Simulation summary

crystal  symmetry  theory  calculated minimum direct band gap [eV]  calculated E_gap with SO coupling [eV]
WCu₂Te₄  #121  HSE06  1.38  1.04